r2SCAN gives a dilute Si solute in Hf5Al3N (P63/mcm) (remark: it replaces Al; with a chemical potential of -0.67 eV for the replaced atom) a solution energy relative to the elemental solute of -1.72 eV.
r2SCAN+rVV10 predicts that dilute-limit Si incorporation in orthorhombic NiBi3 (Pnma) (remark: it replaces Bi; with a chemical potential of 0.0 eV for the replaced atom) has a solution energy relative to the elemental solute of 0.37 eV.
r2SCAN gives dilute-limit Al incorporation in hexagonal Nb3VS6 (P6322) (remark: it replaces V; with a chemical potential of -2.85 eV for the replaced atom) a solution energy relative to the elemental solute of -2.02 eV.
r2SCAN predicts that dilute-limit Ba incorporation in tetragonal SrMg4Sn2 (P42/mnm) (remark: it replaces Sr; with a chemical potential of -1.22 eV for the replaced atom) has a solution energy relative to the elemental solute of -1.32 eV.
r2SCAN gives a dilute N solute on B's site in Co2B (I4/mcm) (remark: with a chemical potential of -0.57 eV for the replaced atom) a solution energy relative to the elemental solute of 2.20 eV.
r2SCAN gives dilute-limit Cu incorporation in cubic Nb3Cr3N (Fd-3m) (remark: it replaces Cr; with a chemical potential of 0.0 eV for the replaced atom) a solution energy relative to the elemental solute of 0.12 eV.
r2SCAN predicts that dilute-limit Mo incorporation in tetragonal Y2BiO2 (I4/mmm) (remark: it replaces Bi; with a chemical potential of -0.93 eV for the replaced atom) has a solution energy relative to the elemental solute of 2.78 eV.
r2SCAN gives dilute-limit Sn incorporation in cubic W (Im-3m) (remark: it replaces W) a solution energy relative to the elemental solute of 1.79 eV, a ΔH_sol at saturation of 1.79 eV, a volume change ΔV of 3.5 Å³ per solute atom and an E_bind of the solute with its most strongly bound neighboring vacancy of 0.87 eV.
r2SCAN gives dilute-limit Rh incorporation in beta-Ta2N (remark: it replaces Ta; with a chemical potential of -0.39 eV for the replaced atom) a solution energy relative to the elemental solute of 1.75 eV.
r2SCAN gives dilute-limit Te incorporation in four-layer hexagonal BaRuO3 (remark: it replaces Ru; with a chemical potential of -1.73 eV for the replaced atom) a solution energy relative to the elemental solute of -0.55 eV.
r2SCAN predicts that a dilute V solute in Cu2Sb-type MnAlGe (P4/nmm) (remark: it replaces Mn; with a chemical potential of -0.49 eV for the replaced atom) has a solution energy relative to the elemental solute of -0.68 eV.
r2SCAN predicts that a dilute Al solute in Pd3S (Cmcm) (remark: it replaces Pd; with a chemical potential of -0.06 eV for the replaced atom) has a solution energy relative to the elemental solute of -1.16 eV.
r2SCAN gives a dilute Al solute in ScAu (Pm-3m) (remark: it replaces Au; with a chemical potential of -1.28 eV for the replaced atom) a solution energy relative to the elemental solute of -0.79 eV.
r2SCAN gives a dilute O solute on B's site in Ni2B (I4/mcm) (remark: with a chemical potential of -0.66 eV for the replaced atom) a solution energy relative to the elemental solute of 1.25 eV.
r2SCAN gives dilute-limit Ru incorporation in khatyrkite (CuAl2) (remark: it replaces Cu; with a chemical potential of -0.48 eV for the replaced atom) a solution energy relative to the elemental solute of -1.26 eV.
r2SCAN gives a dilute Si solute in Zr2Ga3 (Fdd2) (remark: it replaces Ga; with a chemical potential of -0.53 eV for the replaced atom) a solution energy relative to the elemental solute of -0.76 eV.